DFT results

r²SCAN with HSE06 band edges predicts that Cu on B's site in BN (F-43m) (in the growth that favours it most, with chemical potentials relative to the elements of 0 eV for Cu and -1.6 eV for B) (remark: not converged with the cell's size; not checked against measurements) has a ΔEf(q = +2) with the Fermi energy at the VBM of 5.96 eV, a ΔEf(q = +1) with the Fermi energy at the VBM of 5.64 eV, a ΔEf(q = 0) with the Fermi energy at the VBM of 6.80 eV, a ΔEf(q = -1) with the Fermi energy at the VBM of 9.13 eV, a ΔEf(q = -2) with the Fermi energy at the VBM of 12.98 eV and a defect formation energy E^f for a mid-gap Fermi level of 6.24 eV.
r²SCAN with HSE06 band edges predicts that a substitutional Te impurity in diamond (carbon) (growth conditions chosen to minimise the dopant's formation energy, chemical potentials of 0 eV (Te) and 0.12 eV (C) referenced to the elements) (remark: not converged with the cell's size; not checked against measurements) has a ΔEf(q = +1) with the Fermi energy at the VBM of 16.59 eV, a ΔEf(q = -1) with the Fermi energy at the VBM of 24.49 eV and a ΔEf(q = -2) with the Fermi energy at the VBM of 30.27 eV.
r²SCAN with HSE06 band edges gives substitutional Ag on the La site in hexagonal lanthanum(III) oxide (No. 164) (growth conditions chosen to minimise the dopant's formation energy, chemical potentials of 0 eV (Ag) and -7.53 eV (La) referenced to the elements) (remark: not checked against measurements) a ΔEf(q = -4) with the Fermi energy at the VBM of 15.59 eV and a defect formation energy E^f for a mid-gap Fermi level of 0.44 eV.
HSE06 hybrid DFT gives interstitial B in GaAl7N8 (Cm) (an ordered alloy, with the pure elements as reservoirs) (remark: a lower state may be missing; not checked against measurements) a ΔEf(q = -1) with the Fermi energy at the VBM of 10.06 eV.
r²SCAN+rVV10 with HSE06 band edges predicts that substitutional H on the Se site in monoclinic arsenic(III) selenide (at the 4e position coordinated by 2 As atoms, mean bond length 2.41 Å, optimal growth conditions for incorporation, with H and Se chemical potentials of -0.71 and -0.23 eV referenced to the pure elements) (remark: not checked against measurements) has a ΔEf(q = +1) with the Fermi energy at the VBM of 0.82 eV, a ΔEf(q = 0) with the Fermi energy at the VBM of 1.67 eV, a ΔEf(q = -1) with the Fermi energy at the VBM of 2.73 eV and a defect formation energy E^f for a mid-gap Fermi level of 1.67 eV.
r²SCAN with HSE06 band edges predicts that substitutional Mo on the Cd site in zinc-blende cadmium(II) sulfide (No. 216) (growth conditions chosen to minimise the dopant's formation energy, chemical potentials of 0 eV (Mo) and -0.12 eV (Cd) referenced to the elements) (remark: an unsure finite-size correction; not checked against measurements) has a ΔEf(q = +4) with the Fermi energy at the VBM of -0.42 eV and a ΔEf(q = +3) with the Fermi energy at the VBM of -0.71 eV.
r²SCAN with HSE06 band edges gives substitutional Ta on the Hf site in hafnium dioxide (No. 29) (growth conditions chosen to minimise the dopant's formation energy, chemical potentials of -0.09 eV (Ta) and -2.76 eV (Hf) referenced to the elements) (remark: not checked against measurements) a ΔEf(q = +1) with the Fermi energy at the VBM of -3.80 eV, a ΔEf(q = 0) with the Fermi energy at the VBM of 0.81 eV, a ΔEf(q = -1) with the Fermi energy at the VBM of 5.75 eV, a ΔEf(q = -2) with the Fermi energy at the VBM of 11.03 eV, a ΔEf(q = -3) with the Fermi energy at the VBM of 16.18 eV and a ΔEf(q = -4) with the Fermi energy at the VBM of 21.70 eV.
r²SCAN+rVV10 with HSE06 band edges gives substitutional Ce on the W site in 2H-tungsten diselenide (No. 194) (at chemical potentials of 0 eV (Ce) and 0 eV (W) with respect to the elemental reference phases) (remark: the defect may not keep this charge in a larger cell; not checked against measurements) a ΔEf(q = +2) with the Fermi energy at the VBM of 0.65 eV and a ΔEf(q = +1) with the Fermi energy at the VBM of 0.22 eV.
r²SCAN with HSE06 band edges gives C on Ge's site in rutile GeO2 (P42/mnm) (in the growth that favours it most, with chemical potentials relative to the elements of -1.89 eV for C and -3.25 eV for Ge) (remark: not checked against measurements) a ΔEf(q = +3) with the Fermi energy at the VBM of 2.50 eV, a ΔEf(q = 0) with the Fermi energy at the VBM of 4.17 eV, a ΔEf(q = -1) with the Fermi energy at the VBM of 8.81 eV and a defect formation energy E^f for a mid-gap Fermi level of 4.17 eV.
r²SCAN with HSE06 band edges predicts that Sn on Y's site in cubic Y2O3 (Ia-3) (on the 8a site with 6 O neighbours at a mean 2.28 Å, with chemical potentials relative to the elements of 0 eV for Sn and 0 eV for Y) (remark: not checked against measurements) has a ΔEf(q = +1) with the Fermi energy at the VBM of 2.51 eV, a ΔEf(q = 0) with the Fermi energy at the VBM of 6.92 eV, a ΔEf(q = -1) with the Fermi energy at the VBM of 10.54 eV, a ΔEf(q = -2) with the Fermi energy at the VBM of 15.89 eV, a ΔEf(q = -3) with the Fermi energy at the VBM of 21.35 eV and a defect formation energy E^f for a mid-gap Fermi level of 5.34 eV.
r²SCAN with HSE06 band edges gives the Si interstitial in α-gallium(III) nitride (optimal growth conditions for doping, Si at -1.24 eV on a chemical-potential scale where the pure element is 0) (remark: a lower state may be missing; an unsure finite-size correction; not checked against measurements) a ΔEf(q = +4) with the Fermi energy at the VBM of 0.54 eV.
r²SCAN with HSE06 band edges predicts that substitutional Sc on the Si site in β-silicon nitride (No. 176) (growth conditions chosen to minimise the dopant's formation energy, chemical potentials of -3.33 eV (Sc) and -1.6 eV (Si) referenced to the elements) (remark: not converged with the cell's size; the defect may not keep this charge in a larger cell; an unsure finite-size correction; not checked against measurements) has a ΔEf(q = -3) with the Fermi energy at the VBM of 16.29 eV.